Computed values

TASK predicts that a Si vacancy close to the SiO2/strained Si0.75Ge0.25(110) interface (in-plane lattice constant of Si) (2.6 Å into the Si0.75Ge0.25 from interface 2, at a site bonded to 2 Ge + 2 Si) (remark: one site in one model; shallow levels aren't counted; includes a wider rearrangement of the stack) has a stable charge with the Fermi level at the VBM of Si0.75Ge0.25 of 0.00 e and a stable charge with the Fermi level at the CBM of Si0.75Ge0.25 of -2 e. HISS predicts that P_Si near the interface of HfO2/SiO2 on Si-strained Si0.75Ge0.25(001) (2.1 Å into the Si0.75Ge0.25 from interface 1, the upper (001) face of Si0.75Ge0.25 against SiO2) (remark: one site in one model; shallow levels aren't counted; includes a wider rearrangement of the stack) has a stable charge with the Fermi level at the VBM of Si0.75Ge0.25 of 1 e and a stable charge with the Fermi level at the CBM of Si0.75Ge0.25 of 0.00 e.